Simulation summary

Within r2SCAN+rVV10, Cd replacing In (Cd<sub>In</sub>) in InP is found to have a Bader charge on Cd for defect charge state q = -1 of 0.62 e.